When the band of the symmetric N-C stretch of CH2 bonded to C and N (mixed with the rock of CH3 bonded to C; C-C stretch of CH3 bonded to C; one mode per cell) at the reacting site after the step O-H* + Hf(NEt2)4 → O-Hf(NEt2)3* + HNEt2 on α-cristobalite SiO$_{2}$(101) surface with 4.9 single silanol groups per nm² (slab model with a cell area of 1.6 nm²) is calculated with rev-vdW-DF2 (remark: not checked against measurements; the product may have lower forms), the infrared intensity (per cell, field normal to the surface) is 3.5 km/mol.